{"formula": "Sr3SiO5", "sg": "I4/mcm, tetragonal", "xc": "r2SCAN0", "calculated Eg^dir [eV]": 6.86, "calculated density [g/cm^3]": 4.90, "ΔE vs. competing phases [meV per atom]": 10}
{"formula": "AgCuF4", "sg": "P21/c, monoclinic", "xc": "r2SCAN+U", "average volume per atom [Å^3/atom]": 13.2}
{"formula": "3R-ZrCl2", "xc": "a model fitted to full electron-phonon transport (PBEsol, on bands fitted to HSE06's, with spin-orbit coupling)", "remark": "not converged", "maximum p-type power factor (direction-averaged, from a model fitted to full matrix elements) [μW/(cm K²)]": 150}
{"formula": "BaZnO2", "sg": "P3121, trigonal", "xc": "HSEsol", "ε(0)": 13.1}
{"formula": "Co8H", "sg": "P-3m1", "xc": "r²SCAN", "B0 [GPa]": 215}
{"formula": "Zn2SiSe4", "sg": "I-42m, tetragonal", "xc": "DD-r2SCANH with spin-orbit coupling", "calculated band gap [eV]": 3.56}
{"formula": "Sr2La2O5", "sg": "Cmcm", "xc": "r2SCAN+rVV10", "enthalpy of formation [eV per atom]": -3.37}
{"formula": "Ca3Au", "sg": "Pnma", "case": "(021) surface", "xc": "r2SCAN+rVV10", "surface energy [J/m²]": 0.67}